NH$_3$ adsorbed on the (100) facet of NiAl with Al as the terminating layer by r2SCAN+rVV10//rev-vdW-DF2 (remark: the same calculation in rev-vdW-DF2 missed its lab check on binding energies) -> free energy of adsorption with harmonic vibrational contributions at 200 °C and 10 Pa -0.31 eV, free energy of adsorption with harmonic vibrational contributions at 300 °C and 10 Pa -0.09 eV, free energy of adsorption with harmonic vibrational contributions at 400 °C and 10 Pa 0.12 eV
Al(MeCp)I2 adsorbed on Al-terminated D023-ZrAl3(110) by rev-vdW-DF2 (remark: this method missed its lab check on binding energies; some starts fell apart, so it may be short-lived) -> free energy of adsorption with harmonic vibrational contributions at 200 °C and 10 Pa -1.10 eV, free energy of adsorption with harmonic vibrational contributions at 300 °C and 10 Pa -0.81 eV, free energy of adsorption with harmonic vibrational contributions at 400 °C and 10 Pa -0.53 eV
AlH$_3$ adsorbed on the (10$\bar{1}$1) facet of Ni$_2$Al$_3$ with Al as the terminating layer by rev-vdW-DF2 (remark: this method missed its lab check on binding energies) -> free energy of adsorption with harmonic vibrational contributions at 200 °C and 10 Pa -1.09 eV, free energy of adsorption with harmonic vibrational contributions at 300 °C and 10 Pa -0.84 eV, free energy of adsorption with harmonic vibrational contributions at 400 °C and 10 Pa -0.58 eV
AlH3(N(CH3)3) adsorbed on Al/Cu-terminated η2-CuAl(001) (axes b < c < a) by rev-vdW-DF2 (remark: this method missed its lab check on binding energies) -> free energy of adsorption with harmonic vibrational contributions at 200 °C and 10 Pa -0.76 eV, free energy of adsorption with harmonic vibrational contributions at 300 °C and 10 Pa -0.48 eV, free energy of adsorption with harmonic vibrational contributions at 400 °C and 10 Pa -0.20 eV